Calculations on Ti2MoCu in P4/mmm with rev-vdW-DF2 yield a formation energy of -0.1 eV/atom.
With AM05, we obtain for tetragonal NbPdSi in I4mm a formation energy of -0.5 eV/atom.
Calculations on orthorhombic cadmium metastannate in Cmcm with r2SCAN+rVV10 yield a formation energy of -1.7 eV/atom.
With PET-OMat-S (machine-learned potential), we obtain for tetragonal RbNa2TaSe4 in I-42m a formation energy of -1.0 eV/atom.
Calculations on orthorhombic MgCd3S3Te in Pmn21 with LDA (remark: doubtful: it includes the strain energy of another functional's geometry) yield a formation energy of -0.8 eV/atom.
Calculations on rhombohedral InGa3AsBi3 in R3m with r2SCAN+SOC yield a formation energy of -0.1 eV/atom.
Calculations on Cs2Ag2ThS4 in C2/m with rev-vdW-DF2 (remark: doubtful: it includes the strain energy of another functional's geometry) yield a formation energy of -1.3 eV/atom.
With r2SCAN+D3(BJ)-ATM+SOC, we obtain for trigonal SrCaAu2Zn2 in P-3m1 a formation energy of -0.6 eV/atom.
With MS1, we obtain for monoclinic Cd2Nb2S7 in C2/m a formation energy of -0.6 eV/atom.
With PET-OMat-S (machine-learned potential), we obtain for tetragonal Cu2GaAlS4 in I-4 a formation energy of -0.7 eV/atom.
Calculations on hexagonal V6CoSe2 in P-62m with SCAN (remark: doubtful: it includes the strain energy of another functional's geometry) yield a formation energy of -0.2 eV/atom.
Calculations on monoclinic Ta5W3N8 in C2/m with HSE yield a formation energy of -0.7 eV/atom.